Relaxed structures from a DFT study of Si at the Σ19 (331)[1-10] symmetric tilt grain boundary in fcc Cu

They can include metastable forms and reference structures, such as a clean host or a free molecule. Learned potentials proposed many of the starting structures, and made any amorphous part.

A slab (Cu223Si), relaxed in r2SCAN with the first 40 atoms held:
224
Lattice="10.1135 0 0 5.0567 11.0209 0 0 0 35.09" pbc="T T F"
Cu 2.552 3.727 16.193
Cu 5.08 3.727 16.193
Cu 7.609 3.727 16.193
Cu 10.136 3.727 16.193
Cu 6.344 9.017 16.222
Cu 8.873 9.017 16.222
Cu 11.401 9.017 16.222
Cu 13.929 9.017 16.222
Cu 5.08 7.002 16.866
Cu 7.609 7.002 16.866
Cu 10.136 7.002 16.866
Cu 12.665 7.002 16.866
Cu 1.288 1.802 16.977
Cu 3.816 1.802 16.977
Cu 6.344 1.802 16.977
Cu 8.873 1.802 16.977
Cu 3.816 5.092 17.889
Cu 6.344 5.092 17.889
Cu 8.873 5.092 17.889
Cu 11.401 5.092 17.889
Cu 6.344 10.6 18.014
Cu 8.873 10.6 18.014
Cu 11.401 10.6 18.014
Cu 13.929 10.6 18.014
Cu 3.816 7.354 18.901
Cu 6.344 7.354 18.901
Cu 8.873 7.354 18.901
Cu 11.401 7.354 18.901
Cu 2.552 1.525 19.023
Cu 5.08 1.525 19.023
Cu 7.609 1.525 19.023
Cu 10.136 1.525 19.023
Cu 3.816 3.534 19.698
Cu 6.344 3.534 19.698
Cu 8.873 3.534 19.698
Cu 11.401 3.534 19.698
Cu 5.08 9.261 19.727
Cu 7.609 9.261 19.727
Cu 10.136 9.261 19.727
Cu 12.665 9.261 19.727
Cu 3.819 0.359 6.446
Cu 1.286 0.387 6.463
Cu 6.352 0.387 6.463
Cu 8.876 0.393 6.467
Cu 5.064 5.891 6.492
Cu 7.61 5.93 6.472
Cu 10.142 5.928 6.473
Cu 12.687 5.891 6.492
Cu 6.329 3.902 7.149
Si 3.818 3.917 7.166
Cu 8.876 3.911 7.164
Cu 11.422 3.901 7.15
Cu 5.081 9.407 7.177
Cu 7.606 9.405 7.177
Cu 10.144 9.405 7.177
Cu 12.67 9.407 7.177
Cu 2.568 1.926 7.897
Cu 5.069 1.928 7.896
Cu 7.61 1.907 7.94
Cu 10.139 1.907 7.941
Cu 3.818 7.437 7.981
Cu 6.34 7.421 7.962
Cu 8.874 7.43 7.967
Cu 11.409 7.421 7.962
Cu 7.604 5.361 8.82
Cu 10.144 5.361 8.82
Cu 6.35 10.885 8.827
Cu 8.874 10.885 8.822
Cu 11.397 10.886 8.827
Cu 13.931 10.871 8.835
Cu 2.558 5.368 8.864
Cu 5.074 5.368 8.864
Cu 3.816 3.321 9.603
Cu 6.351 3.303 9.617
Cu 8.874 3.305 9.609
Cu 11.395 3.303 9.618
Cu 5.087 8.852 9.647
Cu 7.609 8.852 9.64
Cu 10.138 8.852 9.64
Cu 12.661 8.853 9.647
Cu 2.555 1.296 10.442
Cu 5.08 1.297 10.441
Cu 6.348 6.824 10.449
Cu 8.873 6.82 10.437
Cu 11.4 6.824 10.45
Cu 7.611 1.29 10.453
Cu 10.137 1.29 10.454
Cu 3.818 6.837 10.467
Cu 7.61 4.756 11.237
Cu 10.139 4.756 11.237
Cu 2.552 4.756 11.263
Cu 5.084 4.755 11.263
Cu 6.348 10.312 11.299
Cu 8.874 10.309 11.295
Cu 11.401 10.312 11.3
Cu 13.932 10.306 11.304
Cu 1.291 2.718 12.082
Cu 3.818 2.718 12.074
Cu 6.344 2.717 12.083
Cu 8.874 2.719 12.082
Cu 5.085 8.298 12.106
Cu 7.611 8.293 12.097
Cu 10.136 8.294 12.097
Cu 12.664 8.298 12.107
Cu 3.818 6.222 12.867
Cu 6.348 6.22 12.862
Cu 8.874 6.22 12.852
Cu 11.401 6.221 12.862
Cu 2.554 0.715 12.966
Cu 5.081 0.714 12.967
Cu 7.611 0.716 12.97
Cu 10.139 0.716 12.97
Cu 2.556 4.166 13.695
Cu 5.082 4.167 13.694
Cu 7.61 4.17 13.683
Cu 10.141 4.17 13.684
Cu 6.349 9.755 13.809
Cu 8.876 9.753 13.805
Cu 11.402 9.754 13.807
Cu 13.932 9.755 13.811
Cu 5.086 7.681 14.49
Cu 7.615 7.681 14.487
Cu 10.14 7.68 14.486
Cu 12.669 7.68 14.489
Cu 1.292 2.158 14.573
Cu 3.82 2.155 14.57
Cu 6.348 2.158 14.572
Cu 8.876 2.159 14.574
Cu 3.818 5.636 15.274
Cu 6.347 5.636 15.273
Cu 8.875 5.634 15.268
Cu 11.402 5.635 15.272
Cu 2.554 0.102 15.593
Cu 5.081 0.102 15.593
Cu 7.609 0.103 15.592
Cu 10.139 0.104 15.591
Cu 5.08 5.649 20.299
Cu 7.609 5.649 20.298
Cu 10.137 5.649 20.299
Cu 12.666 5.649 20.3
Cu 1.289 0.157 20.624
Cu 3.817 0.157 20.625
Cu 6.345 0.157 20.624
Cu 8.874 0.157 20.624
Cu 3.814 7.695 21.319
Cu 6.342 7.695 21.32
Cu 8.871 7.695 21.319
Cu 11.399 7.695 21.319
Cu 2.55 2.191 21.416
Cu 5.079 2.192 21.416
Cu 7.607 2.192 21.416
Cu 10.136 2.192 21.416
Cu 3.813 4.269 22.095
Cu 6.342 4.269 22.095
Cu 8.87 4.27 22.095
Cu 11.399 4.269 22.095
Cu 5.078 9.71 22.216
Cu 7.606 9.71 22.216
Cu 10.135 9.71 22.216
Cu 12.664 9.71 22.216
Cu 5.078 6.258 22.921
Cu 7.606 6.257 22.92
Cu 10.135 6.258 22.92
Cu 12.663 6.258 22.921
Cu 1.286 0.733 23.042
Cu 3.814 0.733 23.042
Cu 6.343 0.733 23.042
Cu 8.871 0.733 23.041
Cu 2.551 2.803 23.804
Cu 5.08 2.803 23.804
Cu 7.608 2.804 23.803
Cu 10.137 2.804 23.803
Cu 3.815 8.259 23.815
Cu 6.343 8.259 23.815
Cu 8.872 8.259 23.815
Cu 11.4 8.259 23.815
Cu 3.814 4.83 24.587
Cu 6.343 4.83 24.587
Cu 8.871 4.83 24.587
Cu 11.4 4.83 24.587
Cu 5.079 10.301 24.666
Cu 7.607 10.301 24.665
Cu 10.136 10.301 24.665
Cu 12.664 10.301 24.665
Cu 5.079 6.823 25.437
Cu 7.608 6.823 25.436
Cu 10.136 6.823 25.436
Cu 12.665 6.823 25.437
Cu 1.287 1.327 25.459
Cu 3.816 1.327 25.459
Cu 6.344 1.327 25.459
Cu 8.873 1.327 25.458
Cu 2.55 3.383 26.229
Cu 5.079 3.383 26.229
Cu 7.607 3.383 26.228
Cu 10.136 3.383 26.228
Cu 6.343 8.856 26.264
Cu 8.872 8.856 26.264
Cu 11.4 8.856 26.264
Cu 13.928 8.856 26.264
Cu 3.815 5.426 27.105
Cu 6.344 5.426 27.105
Cu 8.872 5.426 27.105
Cu 11.4 5.426 27.105
Cu 5.08 10.936 27.142
Cu 7.609 10.936 27.142
Cu 10.137 10.936 27.142
Cu 12.666 10.936 27.142
Cu 1.287 1.922 27.896
Cu 3.816 1.922 27.896
Cu 6.344 1.922 27.896
Cu 8.872 1.923 27.895
Cu 5.08 7.402 27.912
Cu 7.609 7.402 27.912
Cu 10.137 7.402 27.912
Cu 12.665 7.402 27.912
Cu 2.551 3.932 28.596
Cu 5.08 3.932 28.596
Cu 7.609 3.932 28.595
Cu 10.137 3.932 28.595
Cu 6.346 9.417 28.615
Cu 8.874 9.417 28.614
Cu 11.403 9.417 28.615
Cu 13.931 9.417 28.615

A slab (Cu223Si), relaxed in r2SCAN with the first 40 atoms held:
224
Lattice="10.1135 0 0 5.0567 11.0209 0 0 0 35.09" pbc="T T F"
Cu 2.552 3.727 16.193
Cu 5.08 3.727 16.193
Cu 7.609 3.727 16.193
Cu 10.136 3.727 16.193
Cu 6.344 9.017 16.222
Cu 8.873 9.017 16.222
Cu 11.401 9.017 16.222
Cu 13.929 9.017 16.222
Cu 5.08 7.002 16.866
Cu 7.609 7.002 16.866
Cu 10.136 7.002 16.866
Cu 12.665 7.002 16.866
Cu 1.288 1.802 16.977
Cu 3.816 1.802 16.977
Cu 6.344 1.802 16.977
Cu 8.873 1.802 16.977
Cu 3.816 5.092 17.889
Cu 6.344 5.092 17.889
Cu 8.873 5.092 17.889
Cu 11.401 5.092 17.889
Cu 6.344 10.6 18.014
Cu 8.873 10.6 18.014
Cu 11.401 10.6 18.014
Cu 13.929 10.6 18.014
Cu 3.816 7.354 18.901
Cu 6.344 7.354 18.901
Cu 8.873 7.354 18.901
Cu 11.401 7.354 18.901
Cu 2.552 1.525 19.023
Cu 5.08 1.525 19.023
Cu 7.609 1.525 19.023
Cu 10.136 1.525 19.023
Cu 3.816 3.534 19.698
Cu 6.344 3.534 19.698
Cu 8.873 3.534 19.698
Cu 11.401 3.534 19.698
Cu 5.08 9.261 19.727
Cu 7.609 9.261 19.727
Cu 10.136 9.261 19.727
Cu 12.665 9.261 19.727
Cu 1.293 0.406 6.472
Cu 3.826 0.396 6.473
Cu 6.35 0.407 6.471
Cu 8.874 0.397 6.473
Cu 5.084 5.929 6.475
Cu 7.616 5.928 6.474
Cu 10.157 5.939 6.495
Cu 12.656 5.939 6.495
Cu 11.406 3.888 7.146
Cu 3.819 3.913 7.157
Cu 6.35 3.907 7.157
Cu 8.881 3.912 7.156
Cu 5.088 9.422 7.187
Cu 7.612 9.422 7.188
Cu 10.148 9.411 7.176
Cu 12.664 9.411 7.174
Cu 2.559 1.912 7.946
Cu 5.082 1.916 7.944
Cu 7.616 1.916 7.944
Cu 10.139 1.911 7.947
Si 11.405 7.47 7.918
Cu 3.815 7.435 7.974
Cu 6.349 7.431 7.967
Cu 8.882 7.435 7.974
Cu 2.554 5.353 8.835
Cu 5.083 5.361 8.822
Cu 7.613 5.36 8.822
Cu 10.143 5.353 8.834
Cu 6.348 10.888 8.841
Cu 8.877 10.88 8.839
Cu 11.405 10.904 8.844
Cu 13.932 10.88 8.838
Cu 3.817 3.307 9.615
Cu 6.348 3.306 9.61
Cu 8.878 3.306 9.614
Cu 11.404 3.302 9.617
Cu 5.085 8.855 9.647
Cu 7.61 8.855 9.647
Cu 10.142 8.856 9.646
Cu 12.665 8.855 9.645
Cu 6.348 6.821 10.442
Cu 11.404 6.829 10.398
Cu 2.556 1.293 10.461
Cu 5.082 1.297 10.461
Cu 7.615 1.297 10.46
Cu 10.14 1.293 10.46
Cu 3.832 6.818 10.456
Cu 8.863 6.817 10.456
Cu 2.555 4.754 11.245
Cu 5.085 4.753 11.239
Cu 7.611 4.753 11.238
Cu 10.141 4.754 11.245
Cu 6.348 10.31 11.308
Cu 8.879 10.308 11.305
Cu 11.406 10.313 11.31
Cu 13.932 10.307 11.303
Cu 1.29 2.717 12.089
Cu 3.82 2.72 12.089
Cu 6.348 2.72 12.087
Cu 8.876 2.721 12.089
Cu 5.084 8.292 12.1
Cu 7.611 8.293 12.1
Cu 10.142 8.29 12.096
Cu 12.667 8.29 12.095
Cu 11.404 6.224 12.837
Cu 3.819 6.217 12.86
Cu 6.348 6.218 12.856
Cu 8.876 6.218 12.86
Cu 2.557 0.715 12.974
Cu 5.084 0.717 12.976
Cu 7.612 0.717 12.975
Cu 10.139 0.715 12.973
Cu 2.554 4.17 13.689
Cu 5.084 4.172 13.686
Cu 7.613 4.172 13.687
Cu 10.142 4.171 13.689
Cu 8.877 9.749 13.807
Cu 6.348 9.752 13.808
Cu 11.405 9.752 13.81
Cu 13.932 9.75 13.806
Cu 5.085 7.679 14.486
Cu 7.613 7.678 14.486
Cu 10.142 7.678 14.485
Cu 12.669 7.679 14.485
Cu 1.293 2.158 14.576
Cu 3.821 2.159 14.576
Cu 6.35 2.162 14.575
Cu 8.879 2.161 14.577
Cu 3.819 5.635 15.272
Cu 6.347 5.635 15.273
Cu 8.875 5.635 15.272
Cu 11.404 5.638 15.264
Cu 2.554 0.101 15.592
Cu 5.082 0.103 15.591
Cu 7.611 0.104 15.592
Cu 10.138 0.102 15.592
Cu 5.081 5.649 20.299
Cu 7.608 5.649 20.299
Cu 10.137 5.649 20.298
Cu 12.665 5.649 20.299
Cu 1.288 0.157 20.624
Cu 3.817 0.157 20.624
Cu 6.345 0.156 20.624
Cu 8.873 0.157 20.624
Cu 3.814 7.695 21.319
Cu 6.342 7.695 21.319
Cu 8.87 7.694 21.319
Cu 11.399 7.695 21.319
Cu 2.55 2.192 21.416
Cu 5.079 2.191 21.416
Cu 7.607 2.192 21.416
Cu 10.136 2.192 21.416
Cu 3.813 4.269 22.094
Cu 6.342 4.269 22.095
Cu 8.87 4.269 22.095
Cu 11.399 4.269 22.094
Cu 5.078 9.71 22.215
Cu 7.606 9.71 22.215
Cu 10.135 9.709 22.215
Cu 12.663 9.709 22.215
Cu 5.078 6.257 22.921
Cu 7.606 6.257 22.921
Cu 10.134 6.257 22.921
Cu 12.663 6.257 22.921
Cu 1.286 0.733 23.041
Cu 3.814 0.733 23.042
Cu 6.343 0.733 23.041
Cu 8.871 0.733 23.042
Cu 2.551 2.803 23.804
Cu 5.08 2.803 23.803
Cu 7.608 2.803 23.804
Cu 10.136 2.803 23.804
Cu 3.815 8.259 23.815
Cu 6.343 8.259 23.814
Cu 8.872 8.259 23.815
Cu 11.4 8.259 23.815
Cu 3.814 4.83 24.587
Cu 6.343 4.83 24.587
Cu 8.871 4.83 24.587
Cu 11.399 4.83 24.587
Cu 5.079 10.301 24.665
Cu 7.607 10.301 24.665
Cu 10.135 10.301 24.665
Cu 12.664 10.301 24.665
Cu 5.079 6.823 25.436
Cu 7.608 6.823 25.436
Cu 10.136 6.823 25.436
Cu 12.664 6.823 25.436
Cu 1.287 1.327 25.458
Cu 3.815 1.327 25.458
Cu 6.344 1.327 25.458
Cu 8.872 1.327 25.458
Cu 2.55 3.383 26.229
Cu 5.079 3.383 26.229
Cu 7.607 3.383 26.229
Cu 10.135 3.383 26.229
Cu 6.343 8.855 26.263
Cu 8.871 8.855 26.263
Cu 11.4 8.855 26.263
Cu 13.928 8.855 26.263
Cu 3.815 5.426 27.105
Cu 6.343 5.426 27.105
Cu 8.872 5.426 27.105
Cu 11.4 5.426 27.104
Cu 5.08 10.936 27.141
Cu 7.608 10.936 27.141
Cu 10.137 10.936 27.141
Cu 12.665 10.936 27.141
Cu 1.287 1.922 27.895
Cu 3.815 1.922 27.895
Cu 6.344 1.922 27.895
Cu 8.872 1.922 27.896
Cu 5.08 7.402 27.912
Cu 7.608 7.402 27.912
Cu 10.136 7.402 27.912
Cu 12.665 7.402 27.912
Cu 2.551 3.931 28.595
Cu 5.08 3.931 28.595
Cu 7.608 3.931 28.595
Cu 10.136 3.932 28.595
Cu 6.345 9.417 28.614
Cu 8.874 9.417 28.614
Cu 11.402 9.417 28.614
Cu 13.931 9.417 28.614
